First-principles data

1. C interstitial at the asymmetric Σ27 (1 -4 1)/(-11 -4 5) grain boundary in fcc Rh (35.4° misorientation), site at rank 41 of 129 in descending stability according to a machine-learned interatomic potential, solute atoms per area 1.09 nm⁻²: GGA-PBEsol (remark: not checked against measurements) segregation energy from its most stable site in bulk Rh (negative if bound) -0.48 eV